According to PBEsol on HSE06 geometries, Te on O's site in monoclinic ZrO2 (space group P21/c) (charge +1, spin 1/2, on the O site with 3 Zr at a mean 2.09 Å, about C1 symmetry, nucleus: Zr with 6 O at 2.04 to 2.31 Å and 1 Te at 2.71 Å, 2.71 Å from the atom with the most spin) (remark: this charge is never the stable one; the sign means little, as η is near 1) has a ⁹¹Zr nuclear quadrupole coupling constant (NQCC) of 25.8 MHz.